First-principles data

## Co4Nb5Ge [C2/m]
r2SCAN results
density: 8.87 g/cm³
energy above competing phases: 88 meV/atom
cohesive energy: 5.65 eV/atom
states at Fermi level: 0.66 per eV per atom

## ordered Sn0.75Si0.25 [Im-3m]
r2SCAN results
density: 6.25 g/cm³
energy above competing phases: 354 meV/atom
cohesive energy: 3.26 eV/atom
states at Fermi level: 0.50 per eV per atom

## Cu3VO6 [Cmc21]
r2SCAN+U results
density: 4.47 g/cm³
energy above competing phases: 87 meV/atom

## In4YLa [Pmma]
r2SCAN results
density: 7.01 g/cm³
energy above competing phases: 22 meV/atom
cohesive energy: 3.55 eV/atom
states at Fermi level: 0.57 per eV per atom

## Ru2Fe [Cmcm]
r2SCAN results
density: 11.02 g/cm³
energy above competing phases: 88 meV/atom
cohesive energy: 5.66 eV/atom
states at Fermi level: 0.81 per eV per atom

## Co8B [Fm-3m]
r2SCAN results
density: 8.59 g/cm³
energy above competing phases: 174 meV/atom
cohesive energy: 4.78 eV/atom
states at Fermi level: 0.61 per eV per atom

## Ru2SnSe4 [C2/m]
r2SCAN+rVV10 results
density: 7.45 g/cm³
energy above competing phases: 217 meV/atom
cohesive energy: 4.24 eV/atom
states at Fermi level: 0.22 per eV per atom

## MnCoBO5 [P6_3mc]
r2SCAN+U results
density: 4.55 g/cm³
energy above competing phases: 250 meV/atom